Computed values

With DFT-r2SCAN, we obtain for Hg4SSe2Te (Cm) a density of 7.717 g/cm³, a mean distance to the nearest neighbour of 2.646 Å, a lattice constant a of 14.61 Å, a lattice constant b of 4.408 Å, a lattice constant c of 7.605 Å and a β of the conventional cell of 100.3 °.